Simulation summary

Q: What does r2SCAN give for Co1 Ga1 Ge3 Ni3 in R3?
A: The shear elastic modulus is 63 GPa and the Young modulus is 166 GPa.

Q: What does r2SCAN give for Ni1 Pt3 Zn4 in Cmmm?
A: The net magnetization is 0.00 Bohr magnetons per atom.

Q: What does r2SCAN give for the (310) V-phase Sc$_{2}$AlSi$_{2}$ surface?
A: The γ$_{surf}$ is 1.34 J/m2.

Q: What does r2SCAN give for Fe5 Hf3 Mn3 Ta1 in P3m1?
A: The net magnetization is 1.20 Bohr magnetons per atom.

Q: What does r2SCAN+U give for iron(II) tantalate in P4$_{2}$/mnm?
A: The volumetric mass density is 8.15 g/cc and the energy above the lowest-energy combination of other phases is -47 meV/atom.
As measured, it has a density of 7.9 g/cm³ (tapiolite, 298 K).

Q: What does r2SCAN give for Hf1 O10 Pb1 Si2 Sr2 in P$\bar{1}$?
A: The V/N is 13.6 Å^3/atom.

Q: What does r2SCAN+rVV10 give for Pb1 Sn3 Te4 in Pm$\bar{3}$m?
A: The average surface energy of the equilibrium crystal shape is 0.37 J/m2, the flatness of the Wulff construction is 1, the crystal elongation from the Wulff construction is 1, the degree of sphericity of the equilibrium crystal habit is 0.95 and the formation energy ΔE$_{f}$ for a 5 nm crystallite is -0.235 eV/atom.

Task: estimate the r2SCAN result for cubic copper ferrite in Fd$\bar{3}$m.
Answer: formation energy from the elements -1.31 eV/atom
In experiments on CuFe2O4 (phase not stated), the formation enthalpy is -966.5 kJ/mol, or -1.431 eV/atom (298 K).

Task: estimate the r2SCAN result for SrCrO3 in P4/mmm.
Answer: maximum on-site magnetic moment 1.55 μ_B, magnetisation μ$_{0M}$ 0.00 T and lowest energy among non-FM spin configurations, referenced to FM -82 meV per magnetic atom
As measured, SrCrO3 (tetragonal perovskite, P4/mmm) has an ordered moment of 0.8 μB (for Cr, minority tetragonal phase).

Q: What does r2SCAN+rVV10 give for H-LaBO3 in P21/m?
A: The formation energy from the elements is -3.37 eV/atom.

Task: estimate the r2SCAN+rVV10 result for the (11$\bar{1}$) Ag2 Ga1 In1 Se2 Te2 surface in C2.
Answer: γ$_{surf}$ 0.44 J/m2

Q: What does HSE06+D3 give for ordered Hg$_{0.2}$Cd$_{0.8}$Te in R3m?
A: The formation energy from the elements is -0.41 eV/atom.

Task: estimate the a fit to the RPA's screening (on r2SCAN's bands) result for Cs2 F3 O3 Sr1 Ta1 in R3m.
Answer: screening parameter 1.36 Å⁻¹

Task: estimate the r2SCAN+U+rVV10 result for F6 Ni1 Sr2 in P2$_{1}$/c.
Answer: shear elastic modulus 41 GPa and Young modulus 107 GPa

Task: estimate the r2SCAN result for Ag1 Ba3 Cu5 Li1 in P2$_{1}$/m.
Answer: formation energy from the elements 0.01 eV/atom

Task: estimate the r2SCAN+U result for Mg13 Ni4 O18 V1 in P4/nmm.
Answer: formation energy from the elements -2.60 eV/atom